{"compound": "H-covered Si(100)-p(2×1) with all dimers doubly occupied (one H per dimer Si)", "system": "surface Si atom (bonded to 3 Si, and to Ga of the adsorbate; level with the adsorbate-free surface's top heavy atom) beside the adsorbed product of the step Si-H* + GaMe3 → Si-GaMe2* + CH4, coverage 0.85 per nm²", "method": "r²SCAN ΔSCF on r²SCAN+rVV10 geometries", "remark": "its lab check passed, but had no case like this; the product may have lower forms", "Si 2p3/2 XPS peak position on a binding-energy scale zeroed at the adsorbate-free surface's vacuum level and calibrated with one measured line [eV]": 103.71, "Si 2p3/2 binding energy shift relative to the substrate peak [eV]": -0.14, "Si 2p3/2 initial-state shift vs. the substrate line [eV]": -0.21, "final-state contribution to the Si 2p3/2 core-level shift relative to the substrate peak [eV]": 0.07}
{"compound": "SiO2 (amorphous, Si-CH3 coverage 4.1 nm⁻²)", "system": "surface Si atom (bonded to 3 O, and to Cl of the adsorbate; 1.3 Å below the adsorbate-free surface's top heavy atom) beside reacted SiCl4 (split into Cl3Si (on O) and Cl (on Si)), coverage 0.69 per nm²", "method": "PBEsol ΔSCF on r²SCAN+rVV10 geometries", "remark": "its lab check passed, but had no case like this; one small patch, and a learned potential made the glass; other products may be lower", "Si 2p3/2 XPS peak position on a binding-energy scale zeroed at the adsorbate-free surface's vacuum level and calibrated with one measured line [eV]": 107.84, "Si 2p3/2 binding energy shift relative to the substrate peak [eV]": 0.00}
{"compound": "bare NiSi(010), in the setting Pnma, whose b is the shortest axis", "system": "surface Si atom (bonded to 4 Ni and Si, and to C of the adsorbate; 0.2 Å above the adsorbate-free surface's top heavy atom) beside reacted CH2F2 (split into CH2F (on Si) and F (on Si)), coverage 0.89 per nm²", "method": "PBEsol ΔSCF on r²SCAN+rVV10 geometries", "remark": "its lab check passed, but had no case like this; the thin slab distorts; the surface is metastable, as it has a lower form; other products may be lower", "Si 2p3/2 BE (vs. EF, one-point calibration to experiment) [eV]": 99.37, "Si 2p3/2 binding energy shift relative to the substrate peak [eV]": -0.40}